Formula	Space group	Case	Method	Remark	Result
the gas-phase reaction MoI5 → MoI4 + I	-	-	PBE0-D3(BJ)	-	BDE at 298 K 67.6 kJ/mol; reaction entropy ΔS$_r$ (298 K, 1 bar) 128 J/(mol K)
Y-doped polar orthorhombic Hf$_{0.5}$Zr$_{0.5}$O$_2$ (Pca2₁) with Y on 12.5% of cation sites and charge-compensating vacancies on 3.12% of O sites	-	(111) film at +2% biaxial strain, one quasi-random Hf14Zr14Y4O62 cell, single domain, axis 1 the long one and 3 along the polarization as counted from fluorite	r2SCAN+rVV10	not checked against measurements; the polar phase is strongly distorted	33 component of the piezoelectric stress tensor e -0.39 C/m²; 31 component of the piezoelectric stress tensor e -1.00 C/m²; 32 component of the piezoelectric stress tensor e -1.37 C/m²; 15 component of the piezoelectric stress tensor e 0.09 C/m²; 24 component of the piezoelectric stress tensor e 0.90 C/m²
Langmuir–Hinshelwood step H$_2$O* + O* → 2 OH* on the Si termination of TaSi$_2$(10$\bar{1}$2)	-	-	rev-vdW-DF2	not checked against measurements; the surface itself rearranges	reaction energy for separately adsorbed reactants and products -0.31 eV
gaseous BiS	-	name: bismuth monosulfide	ωB97M-V//ωB97X-D3(BJ)	-	Bi 6p character of the excess-electron orbital in the relaxed anion 67 %; S 3p character of the excess-electron orbital in the relaxed anion 31 %; r$_{rms}$ of the extra electron's orbital in the relaxed anion 2.1 Å
gaseous TiMe	-	name: methyltitanium	ωB97M-V//ωB97X-D3(BJ)	the doublet is spin-contaminated, so the true gap may differ much	E$_{el}$(doublet) − E$_{el}$(quartet) 0.21 eV
reaction Ru(tmm)(CO)3* → Ru(CH2C(CH)CH2)(CO)3* + H* on Ru(0001)	-	tmm: trimethylenemethane	r2SCAN+rVV10//rev-vdW-DF2	this method puts whole depositions too far uphill; a ligand is bound by another atom than usual	reaction energy for separately adsorbed reactants and products -1.00 eV
LiCu$_2$P$_2$	I4/mmm, No. 139	r2SCAN structure	LAK	-	ρλ along the a axis at constant λ 17.6 ×10⁻¹⁶ Ω m²; (ρ₀λ)_c, constant mean free path 16.5 ×10⁻¹⁶ Ω m²; constant-mean-free-path ρλ (harmonic mean over the three principal axes) 17.2 ×10⁻¹⁶ Ω m²
clean (0001) surface of ruthenium in comparison with amorphous HfO$_2$ bearing 6.7 OH per square nanometer	-	initial uptake of tetrakis(tert-butoxo)hafnium after the inhibitor butanal (100 Pa; a layer with a one-molecule gap in each cell wherever it stays), precursor at 10 Pa	transition-state theory on r2SCAN+rVV10 (no better than guessing on published processes)	this method missed its lab check on sticking probabilities; first steps on ideal surfaces, not a film's selectivity; one patch of a glass that a learned potential made; this approach missed its lab check on selectivity; uptake on HfO2 is rough; uptake on Ru(0001) may be too high	log10 of the relative uptake rate on Ru(0001) versus HfO$_2$ at 150 °C -4.1; log10 of the relative uptake rate on Ru(0001) versus HfO$_2$ at 250 °C -5.2; log10 of the relative uptake rate on Ru(0001) versus HfO$_2$ at 350 °C -5.8
In-Ga-Zn oxide (amorphous, 3:1:1 metal atomic ratio)	-	In atom (bonded to 6 O; 3.70 Å from the defect) at an O vacancy (charge +2; the missing O was bonded to 2 In, 1 Ga and 1 Zn; nearest metals Zn at 2.1 Å, In at 2.5 Å, In at 2.5 Å, Ga at 2.7 Å and In at 3.5 Å)	LAK on r2SCAN geometries	such values missed their lab check, which had only other elements; a learned potential made the glass; includes a lasting rearrangement of the glass	¹¹⁵In NQCC (C_Q) -160 MHz
(Zn, Sn)-codoped w-AlN with Zn on 8.33% and Sn on 8.33% of cation sites	-	stress-free, one quasi-random Al40Zn4Sn4N48 cell, single domain	r2SCAN meta-GGA	not checked against measurements	stiffness matrix element C11 371 GPa; stiffness matrix element C12 133 GPa; stiffness matrix element C13 104 GPa; stiffness matrix element C33 353 GPa; stiffness matrix element C44 108 GPa
In-Ga-Zn oxide (amorphous, 4:2:3 metal atomic ratio)	-	O atom (bonded to 3 In and 1 Ga at 1.86 to 2.40 Å), defect-free, quenched sample 2	r2SCAN meta-GGA	such values missed their lab check; a learned potential made the glass	¹⁷O quadrupolar coupling constant C_Q 2.78 MHz; quadrupolar asymmetry parameter η$_Q$ 0.88
bare (110) face of tungsten	-	reaction [C4H11O3Si]* + Mo(CO)6 → [C4H11O3Si]Mo(CO)5* + CO at a full inhibitor layer of butyltrihydroxysilane (bound by Si(nBu)(OH)3 → SiC4H11O3* + ½ H2; 5.4 per nm²), 1.48 nm² cell	rev-vdW-DF2//r2SCAN+rVV10	not checked against measurements; from a constrained structure, not a true saddle	E$_{TS}$ − E(separated reactants) 4.31 eV; reaction barrier from the adsorbed state 4.66 eV
HF attack on a Ga(OH)$_2$(H$_2$O)-PH$_2$ cluster representing GaP with Ga–P bond rupture in aqueous medium	-	4 further explicit waters, etchant at 1 mol/L, an alternative to the lowest path found, a path on which the metal first binds the new group	r2SCAN-D4/SMD//B3LYP-D4	this method missed its lab check; the metal has fewer neighbors than in many solids, so may react far more easily than its film; the metal may hold too few waters; ωB97M-V's barriers on metals are below measured ones	Gibbs free energy barrier at 25 °C (largest rise from the reactants or any preceding minimum) 60.4 kJ/mol
aqueous scission of the silicon–oxygen bond in Si(OH)$_3$-OSi(OH)$_3$ (a molecular model for SiO$_2$) by H$_3$PO$_4$ in the presence of H$_3$O⁺	-	3 further explicit waters, etchant at 1 mol/L, its parts already together, an alternative to the lowest path found, associative path	r2SCAN-D4/SMD//B3LYP-D4	this method missed its lab check	Gibbs free energy barrier at 25 °C (largest rise from the reactants or any preceding minimum) 62.9 kJ/mol
Pd	Fm-3m	C migration by the interstitial mechanism	r2SCAN + harmonic transition-state theory	this method missed its lab check on diffusivities; run without spin, though r2SCAN would give the crystal moments	log10 of the diffusion coefficient in m²/s at 100 °C -23.0; log10 of the diffusion coefficient in m²/s at 400 °C -15.5; log10 of the diffusion coefficient in m²/s at 800 °C -12.1; diffusion activation energy Q (from the slope of the Arrhenius plot at 400 °C) 1.24 eV; log10 of the diffusion pre-exponential factor D$_0$ (m²/s) at 400 °C -6.2
bare rutile SnO2(110)	-	surface O atom (bonded to 3 Sn, and to Mo of the adsorbate; 1.5 Å below the adsorbate-free surface's top heavy atom) beside the adsorbed product of the step MoO2Cl2 → MoO2Cl* + Cl*, coverage 0.78 per nm²	PBEsol ΔSCF on r2SCAN+rVV10 geometries	its lab check passed, but had no case like this; the product may have lower forms	O 1s binding energy (referenced to the vacuum level of the adsorbate-free surface, calibrated to one measured line) 537.08 eV; E$_B$(O 1s) − E$_B$(substrate O 1s) 0.25 eV
Br loss from SiBr$_2$N(CH$_3$)$_2$* to give SiBrN(CH$_3$)$_2$* and Br* on the Si-terminated (210) facet of TiSi (axis convention b < c < a)	-	-	optB88-vdW//rev-vdW-DF2	not checked against measurements	reaction energy for separately adsorbed reactants and products -0.28 eV
adsorbate-free Cu (111) facet	-	intact adsorbed RuO4, coverage 1.14 per nm²	r2SCAN on r2SCAN+rVV10 geometries	-	surface work function in the presence of the adsorbate 5.48 eV
HfCl4 adsorbed on amorphous SiO2 with 4.1 F per nm²	-	coverage 0.69 per nm², intact	RPA+rSE@PBEsol//r2SCAN+rVV10	not checked against measurements; one small patch, and a learned potential made the glass; the surface is metastable, as it has a lower form	adsorption energy, defined as E(adsorbate/surface) − E(surface) − E(free adsorbate) -0.58 eV
substrate-free HfO$_2$ film with a thickness of 5 cation layers, cut parallel to the (111) plane of the polar Pca21 crystal	-	polar axis c, with 1 H2O taken up on each face and 1 × (H⁺ taken off on the positive face and H⁺ added on the negative face) per 45 Å² cell	one-shot HSE06 on r2SCAN+rVV10 orbitals and geometries	not checked against measurements; sensitive to the arrangement of H	change in ionization potential relative to the bare film (from the bulk VBM, averaged over both surfaces) -0.69 eV
gas-phase dissociative electron attachment e⁻ + HfCp(NMe2)3 → HfCp(NMe2)2⁻ + NMe2	-	-	B2GP-PLYP-D3(BJ)//ωB97X-D3(BJ)	not checked against measurements	minimum energy thermochemically required for the reaction at 0 K 3.88 eV
the aqueous equilibrium [YF(H2O)7]²⁺ ⇌ [YF(OH)(H2O)6]⁺ + H⁺	-	-	ωB97M-V/SMD//B3LYP-D4 with no outer waters and a literature proton hydration energy	this method missed its lab check; the method's mean absolute error on like measurements is 4.1 log units	pKa value at 25 °C 9.0; Δ$_r$G⦵(25 °C) 51.2 kJ/mol
amorphous GaZnO_x (Ga/Zn = 2/1)	-	O atom (bonded to 2 Ga and 1 Zn; to 3 Ga and 1 Zn without the defect; 2.71 Å from the defect) at interstitial H (charge -1; as H on metal; nearest metals Ga at 1.6 Å, Ga at 2.1 Å, Ga at 2.9 Å, Zn at 3.1 Å and Zn at 3.2 Å)	r2SCAN meta-GGA	not checked against measurements; a learned potential made the glass; usually not the lowest form at this charge; includes a lasting rearrangement of the glass; without the cell's charged background, about 0.2 eV higher per unit of positive charge; with the core hole its sign may differ	initial-state ΔBE(O 1s) vs. the O mean in the defect-free film -0.07 eV; O 1s binding energy shift without final-state effects, relative to the same atom in the absence of the defect -0.08 eV
gas-phase reaction cyclo[C(C(CH2)(CH3))CHCHC(CH3)CHCH] → cyclo[C(C(CH2)(CH3))CHCHC(CH2)CHCH] + H	-	-	r2SCAN+rVV10//PBE0-D3(BJ)	not checked against measurements	molar enthalpy of reaction at 298 K 346.0 kJ/mol